{"formula": "Lu2O8PSb", "sg": "P-42m", "xc": "MACE-MPA-0 (machine-learned potential)", "remark": "doubtful: the cell and its end members may not have kept one structure", "ΔH_mix relative to LuPO4 (P4/nbm) and LuSbO4 (P4/nbm) [meV per atom]": 42.32}